missing O atom with 2 F atoms added, near the boundary of amorphous Al2O3 on amorphous InGaZnO4 (depth in a-Al2O3 = 1.2 Å, relative to interface 1) was studied in DFT-HSE06 (remark: one site in one model; includes a wider rearrangement of the stack; not checked against measurements), where its E_bind(2 F) referenced to free atoms, positive for binding, q = 0 for both initial and final states equals 9.37 eV.